Computed values

Li2ZrF6 (dilithium hexafluorozirconate) [P-31m, No. 162] | G0W0+BSE | lowest direct exciton binding energy 3.247 eV | E_opt (first bright exciton) 8.514 eV | n_BSE(589 nm) 1.521